DFT results

r2SCAN meta-GGA gives an O atom (bonded to 1 In, 1 Ga and 1 Zn; to 2 In, 1 Ga and 1 Zn without the defect; 1.72 Å from the defect) at an O vacancy (charge +2; the missing O was bonded to 2 Ga and 1 Zn; nearest metals Ga at 1.8 Å, Zn at 2.0 Å, Ga at 2.1 Å, Ga at 3.3 Å and Ga at 3.7 Å) in amorphous InGaZnO4 of low density (5.53 g/cm³) (remark: such values missed their lab check; a learned potential made the glass) a C_Q(¹⁷O) of 5.40 MHz and an asymmetry parameter of the nuclear quadrupole interaction of 0.71. rev-vdW-DF2//r²SCAN+rVV10 gives the removal of one surface atom as SiF4(g) on α-quartz SiO2(0001) terminated by 9.7 geminal silanols per nm², after OH → F exchange of 6.3 per nm² (surface unit cell of 1.44 nm²) (remark: not checked against measurements; an upper bound) a removal energy at the easiest site found, with any ligands taken from the surface of 3.01 eV.